Q: What does PBE+D3(BJ) give for Mg$_{3}$CdZn$_{2}$O$_{6}$ (P3m1) (remark: doubtful: it includes the strain energy of another functional's geometry)?
A: The energy of mixing ΔE$_{mix}$ (reference states: Mg$_{2}$ZnO$_{3}$ and Cd$_{2}$ZnO$_{3}$, both in space group P$\bar{3}$m1) is 19.11 meV/atom.